Within DFT (r2SCAN), PaCoAu in No. 63 is found to have a principal EFG component Vzz at the Au site of -20.4 ×10²¹ V/m² and an asymmetry parameter of the electric field gradient at Au of 0.02.

indium vanadate in No. 63 (structure from r2SCAN relaxation) was studied in G0W0 from PBE, where its calculated lowest direct bandgap equals 5.08 eV.